Calculated properties

5-layer MoS$_{2}$ with AbA BaB AcA BaB AbA stacking, stacking sequence read from the bottom up, capital letters denote anions / r²SCAN+rVV10 / lattice constant (fixed at the lone layer's): 3.171 Å